Simulation summary

According to PET-OMat-S (machine-learned potential), SrY4Se5 (space group C2/m) (remark: without LO-TO splitting) has a maximum zone-center phonon frequency (no LO-TO splitting) of 224 cm⁻¹.
At the HSEsol level, the (100) surface of LaPd5Al2 (space group I4/mmm) (10.4 Å film) shows a calculated bandgap of 0.0 eV.
According to HSE, substitutional selenium on the antimony site (site 2 of 5) in BeSb2 (space group C2/c) (1 in 32) (remark: doubtful: the cell isn't fully relaxed) has a ΔE_sub of 0.1 eV.
According to MACE-MPA-0 (machine-learned potential), a (10-10)-oriented surface of Nb3V3Pt2 (space group R32) (8.1 Å film) has an E_surf of 2.3 J/m².